Within PET-MAD (a learned potential, repeats: 2x2x1), O hopping along Ge(for Si⁴⁺)-CH2(for O)-Si⁴⁺ in amorphous SiO2, model G (across 21: Si-O-Si 130°) is found to have a ΔE of the hop of -0.980 eV and a migration barrier E_m of 2.03 eV.
B hopping along Si²⁺-N(for O)-Si⁴⁺ at a Si(001)/SiO2 interface, model B (across 29: Si-O-Si 160°) was studied in PET-MAD (a learned potential), where its ΔE of the hop equals 0.358 eV and its migration barrier E_m equals 1.28 eV.